Computed values

r2SCAN gives K2Pd3Ag [R-3m] a bulk resistivity times mean free path along the axis where the product is largest of 54.0 ×10⁻¹⁶ Ω m².
r2SCAN gives Ca$_2$ScPt$_3$Si$_4$ [P$\bar{4}$m2] a bulk resistivity times mean free path along the axis where the product is largest of 26.5 ×10⁻¹⁶ Ω m².
r2SCAN gives Rh$_2$NiSn [I4/mmm] a bulk resistivity times mean free path along the axis where the product is largest of 14.9 ×10⁻¹⁶ Ω m² and a spin polarization P of the electric current of 65 %.
r2SCAN gives HfCo3B2 [P6/mmm] a bulk resistivity times mean free path along the axis where the product is largest of 23.8 ×10⁻¹⁶ Ω m².
r2SCAN predicts that MgNi$_2$Cu [I4/mmm] has a bulk resistivity times mean free path along the axis where the product is largest of 8.73 ×10⁻¹⁶ Ω m².
r2SCAN predicts that YNi$_9$Si$_3$ [C2/m] has a bulk resistivity times mean free path along the axis where the product is largest of 18.3 ×10⁻¹⁶ Ω m².
r2SCAN predicts that CaMgGa [P$\bar{6}$2m] has a bulk resistivity times mean free path along the axis where the product is largest of 21.9 ×10⁻¹⁶ Ω m².
r2SCAN gives ZrTi$_5$ [C2/c] a bulk resistivity times mean free path along the axis where the product is largest of 22.8 ×10⁻¹⁶ Ω m² and a spin polarization P of the electric current of -1 %.